## LaF3(0001), ligand transfer F* + BF2Cl → Cl* + BF3, which hands Cl to a top La atom (originally bonded to 9 F), 1.33 nm² cell
HSE06-D3(BJ)//r²SCAN+rVV10 results
remark: not checked against measurements
relative energy of the most stable bound configuration found, referenced to the separated reactants: -2.15 eV
ΔEr from the lowest-energy bound state found to the separated products: 1.25 eV

## fluorinated (010)-oriented beta-phase Ga₂O₃, fluorine areal density 11.6×10¹⁴ cm⁻², ligand transfer F* + SiCl(CH3)3 → Cl* + SiF(CH3)3, which hands Cl to a top Ga atom (originally bonded to 3 F and 2 O), 1.37 nm^2 surface supercell
RPBE//r²SCAN+rVV10 results
remark: not checked against measurements; the surface is metastable, as it has a lower form
relative energy of the most stable bound configuration found, referenced to the separated reactants: -0.59 eV
ΔEr from the lowest-energy bound state found to the separated products: 0.03 eV